compound  case  method  remark  result
substitutional N on an O site with added H near the amorphous SiO2/amorphous InGaZnO4 interface  3.0 Å into the amorphous InGaZnO4 from interface 1  HISS  one site in one model; a metastable level in HSE06; the passivant doesn't stay bonded at the defect; the same calculation in HSE06 missed its lab check  (+1/0) charge transition level above the VBM of amorphous InGaZnO4 1.91 eV
Si substituting for Hf near the a-HfO2/a-InGaZnO4 interface  2.5 Å into the amorphous HfO2 from interface 2, at a site bonded to 6 O  HSE06  one site in one model; a metastable level; includes a wider rearrangement of the stack; involves a charge at which the stack's own anions bond to each other; this method missed its lab check  (+2/+1) charge transition level above the VBM of amorphous InGaZnO4 2.01 eV; (+2/+1) charge transition level below the CBM of amorphous InGaZnO4 0.62 eV; (+2/+1) charge transition level above the VBM of amorphous HfO2 1.54 eV; (+2/+1) charge transition level below the CBM of amorphous HfO2 4.01 eV